Simulation summary

DFT-PBEsol run on Ti4O (Pm-3m, no. 221) (remark: without LO-TO splitting) finished: highest phonon wavenumber at q = 0 (without LO–TO splitting) = 584 cm-1
DFT-PBEsol run on PbHf10Si (C2/m, no. 12) (remark: without LO-TO splitting) finished: highest phonon wavenumber at q = 0 (without LO–TO splitting) = 222 cm-1
DFT-PBEsol run on AlNiGe (P4/nmm, no. 129) (remark: without LO-TO splitting) finished: highest phonon wavenumber at q = 0 (without LO–TO splitting) = 357 cm-1
DFT-r2SCAN run on Sn3Rh3Zr3Li2Na (Imm2, no. 44), pressure: 3 GPa (remark: without LO-TO splitting) finished: highest phonon wavenumber at q = 0 (without LO–TO splitting) = 402 cm-1
PET-OMat-S (machine-learned potential) run on Mg6AgZn (I4/mmm) (remark: without LO-TO splitting) finished: highest phonon wavenumber at q = 0 (without LO–TO splitting) = 233 cm-1
DFT-r2SCAN run on CuCrTa2 (Fm-3m, no. 225) (remark: without LO-TO splitting) finished: highest phonon wavenumber at q = 0 (without LO–TO splitting) = 250 cm-1
DFT-HSE06 run on Cd2TaTi (P4/mmm, no. 123) (remark: doubtful: the cell isn't fully relaxed; without LO-TO splitting) finished: highest phonon wavenumber at q = 0 (without LO–TO splitting) = 216 cm-1
r²SCAN+D3(BJ) run on NSe (C2/c), at 1 GPa (remark: without LO-TO splitting) finished: highest phonon wavenumber at q = 0 (without LO–TO splitting) = 814 cm-1